Simulation summary

PBEsol on rescaled r2SCAN geometries run on Rh (space group Fm-3m, #225), vacancy-trapped bromine, equilibrated vacancies, P_HBr = P_H₂ = 1 bar, provided no compound phase forms (remark: not checked against measurements) finished: log10 of the solubility in Br atoms per host atom (100 °C) = -49.2, log10 of the solubility in Br atoms per host atom (400 °C) = -29.1, log10 of the solubility in Br atoms per host atom (800 °C) = -19.6
r2SCAN+rVV10 on rescaled r2SCAN geometries run on W (space group Im-3m, #229), Br interstitial, P_Br₂ = 1 bar, solid solution only, compounds not considered (remark: not checked against measurements; the small cell strains the interstitial, raising its energy) finished: log10 of the solubility in Br atoms per host atom (100 °C) = -158.7, log10 of the solubility in Br atoms per host atom (400 °C) = -89.8, log10 of the solubility in Br atoms per host atom (800 °C) = -57.8